Computed values

Formula	Space group	System	Theory	Remark	Result
a-InGaZnO4 at a low density of 5.53 g/cm³	-	O atom (neighbours Ga at 1.84 Å (which has 4 O), Ga at 1.85 Å (4 O), Zn at 2.05 Å (5 O); 3.44 Å from the defect) at an O vacancy (charge 0; the missing O was bonded to 2 In and 1 Ga; nearest metals In at 1.5 Å, In at 2.0 Å, Ga at 2.9 Å, Ga at 3.2 Å and In at 3.2 Å), spectral broadening 1 eV, measured ZnO peak used as the energy calibration standard	LAK with a full core hole on r2SCAN geometries	such values missed their lab check; a learned potential made the glass	O K-edge absorption onset at a cross section of 0.25 Mb 532.16 eV; E_centroid (O K-edge XAS, 528–548 eV) 538.75 eV; energy of the 1st of 4 peaks in the oxygen K-edge X-ray absorption spectrum 534.8 eV; E_peak (O K-edge XAS, 2nd of 4 peaks) 537.1 eV; O K-edge photoabsorption peak location (no. 3 of 4) 540.3 eV; 4th peak energy in O K-XANES (of 4 peaks) 546.1 eV
alpha-quartz SiO2	P3221	N on O's site next to Sn on Si's site, charge 0, spin 1/2, about C1 symmetry, nucleus: O with 2 Si at 1.62 Å, 2.79 Å from the atom with the most spin	HSE06 hybrid DFT	-	¹⁷O A_iso 0.96 MHz; ¹⁷O axial hyperfine parameter b with A∥ = a + 2b -1.50 MHz; ¹⁷O quadrupole coupling constant -5.14 MHz; quadrupole asymmetry parameter 0.20; integrated spin magnetization in the atom's Voronoi volume 0.006 electrons; p-orbital spin population in the atom's PAW sphere 0.006 electrons